First-principles data

1. CsRb2TcO4 (space group I-42m): SG4 VRH shear modulus G 9.80 GPa, VRH-averaged elastic modulus E 26.26 GPa, elastic modulus C11 65.32 GPa, elastic modulus C12 21.38 GPa, elastic modulus C13 19.65 GPa, elastic modulus C33 24.76 GPa
2. Ta2NbMo9 (space group Immm): PET-OMAD-S (machine-learned potential) VRH shear modulus G 83.49 GPa, VRH-averaged elastic modulus E 224.4 GPa, maximum phonon frequency at Γ (simulation cell) 251.9 cm⁻¹, energy of mixing ΔE_mix (reference states: NbMo3 and TaMo3, both in space group Fm-3m) -0.572 meV atom⁻¹, Hill-averaged Poisson ratio 0.344, polycrystalline P-wave velocity 5.510 km/s